Computed values

HISS run on YIr in P63/mmc, on the lattice of LaIr finished: computed band gap = 0.00 eV
hybrid DFT (HSE06) run on Cu3Pd in R-3m, rhombohedral finished: computed band gap = 0.00 eV [experimental value: Cu3Pd (Fm-3m): band gap = 0 eV (a metal, no gap)]